Simulation summary

crystal	symmetry	system	method	result
beta-ZnP2	P21/c	(100) surface	the study of adsorption in HSE06 (starting from r²SCAN's structures)	ΔE_O* (HSE06) 0.36 eV; ΔE_S* (HSE06) -0.15 eV; ΔΔE_ads(O − S) from HSE06 hybrid DFT 0.51 eV
(110)-oriented cubic boron arsenide surface	F-43m	-	the study of adsorption in HSE06 (starting from r²SCAN's structures)	ΔE_O* (HSE06) 0.04 eV; ΔE_S* (HSE06) -0.37 eV; ΔΔE_ads(O − S) from HSE06 hybrid DFT 0.41 eV
(001)-oriented Al2W3Si4 surface	C2	-	the study of adsorption in HSE06 (starting from r²SCAN's structures)	ΔE_O* (HSE06) -1.233 eV